Ti3AlC2(0001) (P63/mmc)/GdAlO3(110) (Pnma); r²SCAN+rVV10; minimum distance across the interface d_min: 1.98 Å; interface dipole: 1.40 eV
CaF2(111) (Fm-3m)/YPO4(100) (I41/amd); r²SCAN+rVV10; W_sep: 1.09 J/m^2; minimum distance across the interface d_min: 2.14 Å; interface dipole: -0.59 eV
AlInP2(001) (P-4m2) [zincblende (100)]/YCuS2(100) (Pnma) stack; r²SCAN+rVV10 with HSE06 band edges; VBO (AlInP2 relative to YCuS2): 0.67 eV; CBO (AlInP2 relative to YCuS2): 0.20 eV
InNbO4(110) (P2/c)/SiC(110) (F-43m) stack; r²SCAN+rVV10 with HSE06 band edges; VBO (InNbO4 relative to SiC): -2.28 eV; CBO (InNbO4 relative to SiC): 0.36 eV
crystalline MoZr/HfO2 gate stack, interfacial oxygen 7 nm⁻²; r2SCAN meta-GGA (remark: a learned potential made the glass); Φm of the separated electrode: 3.934 eV; unrelaxed interfacial separation energy per unit area: 2.979 J/m^2
TiIr3(100) (Pm-3m)/Cu2CdSiTe4(001) (I-42m); r²SCAN+rVV10; minimum distance across the interface d_min: 2.57 Å; interface dipole: 0.16 eV
LaOCl(001) (P4/nmm)/ZnSb2O6(100) (P42/mnm); r²SCAN+rVV10; W_sep: 0.53 J/m^2; minimum distance across the interface d_min: 2.30 Å; interface dipole: -0.35 eV
TaSi2 on InAlP2(001); r2SCAN meta-GGA; interfacial energy per unit area (γ_int): 1.34 J/m^2
GeO2(100) (P42/mnm) with a LaMg(100) (Pm-3m) overlayer; r²SCAN+rVV10 with HSE06 band edges (remark: this method failed a lab check: a barrier's change between two metals on one substrate); electron barrier height: 0.07 eV; hole barrier height: 3.68 eV
KCl (Fm-3m); r2SCAN meta-GGA (remark: a coarse k-mesh leaves it low); ion-clamped dielectric constant: 2.3 [experiment: electronic permittivity 2.13 (rock-salt, square of optical refractive index)]
Pmn21 Cu2MgSiS4(010) on P-421m BaSe3(100); r²SCAN+rVV10; W_sep: 0.42 J/m^2; minimum distance across the interface d_min: 2.41 Å; interface dipole: 0.16 eV
film of CoSi2 on diamond(110); r²SCAN with HSE06 band edges (remark: this method failed its lab check); electron barrier height: 4.33 eV; hole barrier height: 0.97 eV